{"formula": "Y5SnTe4", "sg": "I4/m", "xc": "LDA", "density of electronic states g(E) within roughly 0.4 eV on either side of the Fermi level [states/eV per atom]": 0.479}
{"formula": "YHf3N4", "sg": "P63/mmc", "xc": "vdW-DF2", "density of electronic states g(E) within roughly 0.4 eV on either side of the Fermi level [states/eV per atom]": 0.285}
{"formula": "In3GaTe4", "sg": "Cmmm", "case": "Pb substituting for Ga, 1 in 4", "xc": "r2SCAN", "density of electronic states g(E) within roughly 0.4 eV on either side of the Fermi level [states/eV per atom]": 0.410}
{"formula": "Sr2Rh4NiSb3", "sg": "C222", "case": "Ag(Rh) center (site 2 of 3), 1 in 12", "xc": "PBEsol", "density of electronic states g(E) within roughly 0.4 eV on either side of the Fermi level [states/eV per atom]": 0.806, "degree of spin polarisation around E_F [%]": -8.49, "cell spin magnetic moment [Bohr magnetons]": 2.292, "max. atomic spin moment m_s [Bohr magnetons]": 0.516}
{"formula": "monoclinic WP2", "case": "Ag(W) center, 16.7% Ag", "xc": "LDA", "density of electronic states g(E) within roughly 0.4 eV on either side of the Fermi level [states/eV per atom]": 0.361}
{"formula": "Mg5Pt20Zn13Sn2", "sg": "P1", "case": "far pair", "xc": "PBEsol", "density of electronic states g(E) within roughly 0.4 eV on either side of the Fermi level [states/eV per atom]": 0.227}
{"formula": "Ti2Si3", "sg": "P63/mmc", "case": "Mn substituting for Ti, 1 in 16", "xc": "mBEEF", "density of electronic states g(E) within roughly 0.4 eV on either side of the Fermi level [states/eV per atom]": 0.486, "degree of spin polarisation around E_F [%]": 2.16, "cell spin magnetic moment [Bohr magnetons]": 3.279, "max. atomic spin moment m_s [Bohr magnetons]": 3.287}
{"formula": "CeIr2Sn2", "sg": "Cmme", "case": "La(Ce) center, 1 in 6", "xc": "PBEsol", "density of electronic states g(E) within roughly 0.4 eV on either side of the Fermi level [states/eV per atom]": 1.689, "degree of spin polarisation around E_F [%]": 46.65, "max. atomic spin moment m_s [Bohr magnetons]": 0.665}
{"formula": "delta′-Ti2N", "xc": "BLYP", "density of electronic states g(E) within roughly 0.4 eV on either side of the Fermi level [states/eV per atom]": 0.511}
{"formula": "Zr2VCo3", "sg": "R-3m", "case": "v(V)[0] center, 24-atom cell", "xc": "LDA", "density of electronic states g(E) within roughly 0.4 eV on either side of the Fermi level [states/eV per atom]": 1.024}
{"formula": "MnFeCo3NiPd2", "sg": "C2/m", "xc": "HSE06", "density of electronic states g(E) within roughly 0.4 eV on either side of the Fermi level [states/eV per atom]": 0.228, "degree of spin polarisation around E_F [%]": -22.60, "max. atomic spin moment m_s [Bohr magnetons]": 4.030}
{"formula": "AlB2-type NbB2", "sg": "P6/mmm", "case": "La(Nb) center, 1 in 8", "xc": "mBEEF", "density of electronic states g(E) within roughly 0.4 eV on either side of the Fermi level [states/eV per atom]": 0.337}